{"compound": "hexagonal InNbC2", "space_group": "P6_3mc", "method": "GGA-PBEsol", "heat of formation [eV per atom]": 0.57}
{"compound": "trigonal Hf3S2Se3Te", "space_group": "P3m1", "method": "TPSS", "remark": "doubtful: it includes the strain energy of another functional's geometry", "heat of formation [eV per atom]": -1.35}
{"compound": "monoclinic GePb6C", "space_group": "Pm", "method": "PW91", "remark": "doubtful: it includes the strain energy of another functional's geometry", "heat of formation [eV per atom]": 0.43}
{"compound": "orthorhombic MgAu2P", "space_group": "Cmcm", "method": "r²SCAN", "heat of formation [eV per atom]": -0.23}
{"compound": "trigonal ScInGa2S6", "space_group": "P-3m1", "method": "GGA-PBEsol", "heat of formation [eV per atom]": -0.88}
{"compound": "cubic KBi2", "space_group": "Fd-3m", "method": "PBE+D3(BJ)", "heat of formation [eV per atom]": -0.30}
{"compound": "cubic BaMgFeH6", "space_group": "F-43m", "method": "GGA-PBEsol", "heat of formation [eV per atom]": -0.32}
{"compound": "RuPdSi4", "space_group": "P4/mmm", "method": "PET-OMat-S (machine-learned potential)", "heat of formation [eV per atom]": -0.29}